Simulation summary

When In substituting for Zn in La2Rh3ZnP4 in P-4m2 (1 in 4) is calculated with GGA-PBEsol (remark: doubtful), the ΔE_sub is 0.74 eV.

We ran HSE on Si substituting for P (4-fold site) in Na3Ca3AlP4 in P63mc (1 in 16) (remark: doubtful: it includes the strain energy of another functional's geometry) and found that its ΔE_sub is 2.85 eV.